DFT results

Q: What does DFT-r2SCAN give for phosphorus substituting for silicon at the Σ3 (112)[1-10] symmetric tilt grain boundary in fluorite CoSi₂ (on a Si site at a distance of 1.4 Å from the grain boundary plane, 1 solute atom per 1.04 nm² of boundary) (remark: not checked against measurements)?
A: The segregation energy relative to a substitutional site in bulk CoSi₂ (negative = favorable segregation) is 0.01 eV.